DFT results

When La2RhSn4 [Amm2] is calculated with DFT (LDA), the average DOS within approximately ±0.2 eV of the Fermi level is 0.529 states/eV per atom.

When the (110) surface of Hf2NiC [Cmcm] (9.8 Å film) is calculated with DFT-PBEsol, the average DOS within approximately ±0.2 eV of the Fermi level is 0.613 states/eV per atom.

We ran DFT-PBEsol on the (100) surface of HfTi2C3 [I4/mmm] (9.4 Å film) and found that its average DOS within approximately ±0.2 eV of the Fermi level is 0.342 states/eV per atom.

When In3Se [R-3m] is calculated with DFT-HSE06, the average DOS within approximately ±0.2 eV of the Fermi level is 0.337 states/eV per atom and the ⟨v$_{F}$⟩ is 9.682 10⁵ m/s.

When the TiCoNiZn(100) surface [#119] (7.7 Å thick film) is calculated with DFT-HSE06, the average DOS within approximately ±0.2 eV of the Fermi level is 0.485 states/eV per atom.

We ran N12 on the (100) surface of La3B2N4 [Immm] (7.2 Å film) and found that its average DOS within approximately ±0.2 eV of the Fermi level is 0.366 states/eV per atom.

We ran BEEF-vdW on the (101) facet of tetragonal Tl2WBr6 (thallium tungsten bromide) [I4/m] (film thickness 5.9 Å) and found that its average DOS within approximately ±0.2 eV of the Fermi level is 1.287 states/eV per atom.

When a slab cut parallel to the (101) plane of TiAg (thickness ≈ 14 Å, Cd substituted for the outermost Ag) is calculated with DFT-HSE06, the average DOS within approximately ±0.2 eV of the Fermi level is 0.369 states/eV per atom.

We ran DFT-HSE06 on the Cu$_{8}$Sb(100) surface [#139] (7.8 Å thick film) and found that its average DOS within approximately ±0.2 eV of the Fermi level is 0.150 states/eV per atom.

When the NbRu$_{5}$Si$_{4}$(110) surface [#123] (8.2 Å thick film) is calculated with DFT-PBEsol, the average DOS within approximately ±0.2 eV of the Fermi level is 0.540 states/eV per atom.

When the WCuAl(11-20) surface [#151] (8.8 Å thick film) is calculated with DFT-PBEsol, the average DOS within approximately ±0.2 eV of the Fermi level is 0.788 states/eV per atom.

When VNiGe [#11] is calculated with DFT (LDA), the average DOS within approximately ±0.2 eV of the Fermi level is 0.603 states/eV per atom.